Within GGA-PBEsol, monoclinic Ba₂Y₂O₅ (C2/m, No. 12) (-4.5% axial strain in the [100] direction) is found to have an energy relative to the unstrained cell of 13.33 meV/atom and a uniaxial stress, positive in tension of -5.560 GPa.
Within PET-OMAD-S (machine-learned potential), orthorhombic NbRh₅ (Cmmm, No. 65) (+2.4% (001) biaxial strain, out-of-plane dimension fixed) is found to have an energy relative to the unstrained cell of 27.48 meV/atom and a mean in-plane stress, positive in tension of 12.12 GPa.
orthorhombic Ga₄AlP₄As (Imm2, No. 44) ((010) plane strained biaxially by +0.8%) was studied in BEEF-vdW, where its energy relative to the unstrained cell equals 1.159 meV/atom and its mean in-plane stress, positive in tension equals 1.284 GPa.
Zn4S2SeTe (Pm) (-1.6% uniaxial strain along [100]) was studied in PET-MAD-S 1.6+D3(BJ) (machine-learned potential), where its energy relative to the unstrained cell equals 1.905 meV/atom and its uniaxial stress, positive in tension equals -1.717 GPa.
Within GGA-PBEsol, rock-salt SrS (Fm-3m) (-0.8% uniaxial strain along [111]) is found to have an energy relative to the unstrained cell of 0.370 meV/atom and a uniaxial stress, positive in tension of -0.533 GPa.
Within r²SCAN, rhombohedral Sn₄SSeTe₂ (R3m, No. 160) (+3.6% (112̄0) biaxial strain, out-of-plane dimension fixed) (remark: doubtful: the cells may differ in a second way, such as a distortion that only some of them made, so their differences needn't come from the stated change) is found to have an energy relative to the unstrained cell of 15.84 meV/atom.
Within MACE-MPA-0 (machine-learned potential), monoclinic RbKAuAs (P2₁/m, No. 11) (-2.25% (010) biaxial strain, out-of-plane dimension fixed) is found to have an energy relative to the unstrained cell of 6.217 meV/atom and a mean in-plane stress, positive in tension of -1.453 GPa.
chalcopyrite magnesium silicon diphosphide (-1% axial strain in the [110] direction) was studied in AM05, where its energy relative to the unstrained cell equals 0.474 meV/atom and its uniaxial stress, positive in tension equals -0.724 GPa.
Within r²SCAN, Mg2PbSiSb4 (I-4) (-1.6% biaxial strain in the (001) plane) is found to have an energy relative to the unstrained cell of 2.800 meV/atom and a mean in-plane stress, positive in tension of -0.858 GPa.
Within r²SCAN, Ga4AlP2As3 (R3m) (-1.5% biaxial strain in the (0001) plane) is found to have an energy relative to the unstrained cell of 5.861 meV/atom and a mean in-plane stress, positive in tension of -2.947 GPa.
Within BEEF-vdW, rhombohedral MgZn₃S₂Se₂ (R3m, No. 160) (under uniaxial strain of +1% in the [0001] direction, other dimensions fixed) is found to have an energy relative to the unstrained cell of 0.642 meV/atom and a uniaxial stress, positive in tension of 1.071 GPa.
Within PBEsol+D3(BJ), orthorhombic PbCd₄Se₅ (Imm2, No. 44) (applied [100]–[010] shear of +3.6%) is found to have an energy relative to the unstrained cell of 0.641 meV/atom and a shear stress of 0.197 GPa.
Within GGA-PBEsol, tetragonal aluminum orthoniobate (AlNbO₄) (I4₁md, No. 109) (applied [001]–[100] shear of +1.5%) is found to have an energy relative to the unstrained cell of 0.792 meV/atom and a shear stress of 1.641 GPa.
B2NP (I-42d) (-1.2% biaxial strain in the (001) plane) was studied in SOGGA11, where its energy relative to the unstrained cell equals 4.385 meV/atom and its mean in-plane stress, positive in tension equals -6.863 GPa.
Within SevenNet-0 (machine-learned potential), cubic Sc₆SiGeC₂ (Fm3̄m, No. 225) ((001) plane strained biaxially by +0.8%) is found to have an energy relative to the unstrained cell of 1.254 meV/atom and a mean in-plane stress, positive in tension of 1.417 GPa.
Within PET-OMat-S (machine-learned potential), CuAgB2S2Se2 (C2) (+1.6% biaxial strain in the (010) plane) is found to have an energy relative to the unstrained cell of 2.507 meV/atom and a mean in-plane stress, positive in tension of 1.514 GPa.
1T-hafnium(IV) sulfide (P3̄m1, No. 164) (under uniaxial strain of +3.6% in the [11̄00] direction, other dimensions fixed) was studied in rev-vdW-DF2, where its energy relative to the unstrained cell equals 11.80 meV/atom and its uniaxial stress, positive in tension equals 4.817 GPa.
Within r²SCAN, rhombohedral LuCuO₂ (R3̄m, No. 166) ((101̄0) plane strained biaxially by +1%) is found to have an energy relative to the unstrained cell of 2.598 meV/atom and a mean in-plane stress, positive in tension of 2.843 GPa.
monoclinic Na₂LaBiS₄ (P2/m, No. 10) (+1% axial strain in the [100] direction) was studied in GGA-PBEsol, where its energy relative to the unstrained cell equals 0.341 meV/atom and its uniaxial stress, positive in tension equals 0.451 GPa.
tetragonal CdMg₄S₄Se (I4̄m2, No. 119) ((110) plane strained biaxially by -3%) was studied in GGA-PBEsol, where its energy relative to the unstrained cell equals 6.833 meV/atom and its mean in-plane stress, positive in tension equals -1.604 GPa.
Within SevenNet-0 (machine-learned potential), orthorhombic Sc₉Hf₂Zr (Immm, No. 71) (-0.75% axial strain in the [010] direction) is found to have an energy relative to the unstrained cell of 0.196 meV/atom and a uniaxial stress, positive in tension of -0.361 GPa.
monoclinic CsRbPb₂STe₂ (Cm, No. 8) (applied [001]–[010] shear of +3.6%) was studied in PET-MAD-S 1.6 (machine-learned potential), where its energy relative to the unstrained cell equals 1.147 meV/atom and its shear stress equals 0.248 GPa.
Within rigid-ion Morse (force field), trigonal dimagnesium silicate (Mg₂SiO₄) (P3̄m1, No. 164) (+3.6% axial strain in the [112̄0] direction) is found to have an energy relative to the unstrained cell of 3.971 meV/atom and a uniaxial stress, positive in tension of 3.151 GPa.
Within HSE06, trigonal V₅Mo (P3̄m1, No. 164) ((0001) plane strained biaxially by +1.2%) (remark: doubtful) is found to have an energy relative to the unstrained cell of 2.866 meV/atom.
Within r²SCAN, monoclinic Be₂HgZnSe₄ (Cm, No. 8) (applied [100]–[010] shear of +1.8%) is found to have an energy relative to the unstrained cell of 0.560 meV/atom and a shear stress of 0.467 GPa.
LiCu2BiS4 (I-42m) (-0.75% biaxial strain in the (001) plane) was studied in PET-MAD-S 1.6 (machine-learned potential), where its energy relative to the unstrained cell equals 0.371 meV/atom and its mean in-plane stress, positive in tension equals -0.377 GPa.
orthorhombic Sc₃Sb₂Se (Immm, No. 71) (-1.2% axial strain in the [100] direction) was studied in PET-OMAD-S (machine-learned potential), where its energy relative to the unstrained cell equals 0.863 meV/atom and its uniaxial stress, positive in tension equals -0.989 GPa.
anosovite-type tritantalum pentanitride ((010) plane strained biaxially by +1.5%) was studied in r²SCAN, where its energy relative to the unstrained cell equals 8.001 meV/atom and its mean in-plane stress, positive in tension equals 6.599 GPa.
Within r²SCAN+SOC, rhombohedral Li₂TlAsI₆ (R3̄, No. 148) (under uniaxial strain of +2% in the [0001] direction, other dimensions fixed) is found to have an energy relative to the unstrained cell of 0.673 meV/atom and a uniaxial stress, positive in tension of 0.281 GPa.
Within MACE-MPA-0 (machine-learned potential), TiSi2-type RuAl₂ ((100) plane strained biaxially by -0.5%) is found to have an energy relative to the unstrained cell of 0.831 meV/atom and a mean in-plane stress, positive in tension of -1.942 GPa.
Within GGA-PBEsol, rhombohedral SrZrN₂ (R3̄m, No. 166) (+3.6% (0001) biaxial strain, out-of-plane dimension fixed) is found to have an energy relative to the unstrained cell of 43.01 meV/atom and a mean in-plane stress, positive in tension of 12.59 GPa.
Within r²SCAN, tetragonal Mg₄GeSe₅ (I4/m, No. 87) ((001) plane strained biaxially by +0.5%) is found to have an energy relative to the unstrained cell of 0.486 meV/atom and a mean in-plane stress, positive in tension of 0.726 GPa.